MnTi₃Se₆ in #148 by r2SCAN → DOS at the Fermi level 0.44 per eV per atom
YbMn6Ge6 in Amm2 by r2SCAN → DOS at the Fermi level 0.40 per eV per atom
La₁₂Ga₅Al in #71 by r2SCAN → DOS at the Fermi level 0.89 per eV per atom
Sc₄In₅Ga₂ in #10 by r2SCAN → DOS at the Fermi level 0.51 per eV per atom
La₂RhAu in #166 by r2SCAN → DOS at the Fermi level 0.49 per eV per atom
Gd₂Sc₂Ga₂O in #139 by r2SCAN → DOS at the Fermi level 0.34 per eV per atom
Cu₃Ga in #139 by r2SCAN → DOS at the Fermi level 0.28 per eV per atom
Ba₃Pd₂Zn₉ in #71 by r2SCAN → DOS at the Fermi level 0.41 per eV per atom
Sc₁₁Mg₉Zn₄ in #65 by r2SCAN → DOS at the Fermi level 0.81 per eV per atom
LaAc₃N₄ in #65 by r2SCAN → DOS at the Fermi level 0.032 per eV per atom
WMoNi2P4 in P-6m2 by r2SCAN → DOS at the Fermi level 0.25 per eV per atom
Y₅Al₂Sb₂ in #64 by r²SCAN+rVV10 → DOS at the Fermi level 0.41 per eV per atom